Computed values

Crystal  Space group  Case  Theory  Remark  Formation energy [eV/atom]
Ba2SrCu3As3 (barium strontium copper arsenide)  R32, No. 155  R32 order with 42% unlike pairs  DFT-r2SCAN  -  -0.91
intermetallic BaSrPb  P4/nmm, No. 129  -  DFT-HSE06  -  -0.64
TaRb2SBr5  I4mm, No. 107  -  PET-OMAD-S (machine-learned potential)  -  -1.42
RbBe4As3 (rubidium beryllium arsenide)  P4/mmm, No. 123  -  r2SCAN+SOC  doubtful: it includes the strain energy of another functional's geometry  -0.36
Cu2AgPSe4  I-42m, No. 121  -  DFT (LDA)  -  -0.02
C8H6Cl4  P-1, No. 2  -  HSE06+D3(BJ)  doubtful: it includes the strain energy of another functional's geometry  -0.16
SnSb (tin antimonide)  Pmna, No. 53  -  DFT-HSE06  -  0.14
OsBaGeO6  P-31c, No. 163  -  DFT-PBEsol  -  -1.78
BaPt4O8 (barium platinum oxide)  R-3m, No. 166  -  AM05  doubtful: it includes the strain energy of another functional's geometry  -0.71
BiCa4S2Cl  I4/mmm, No. 139  -  DFT-PBEsol  -  -1.75
Pt7In  Fm-3m  -  optB88-vdW  doubtful: it includes the strain energy of another functional's geometry  -0.15
intermetallic Ni3Cu2  R-3m, No. 166  -  TM  doubtful: it includes the strain energy of another functional's geometry  0.01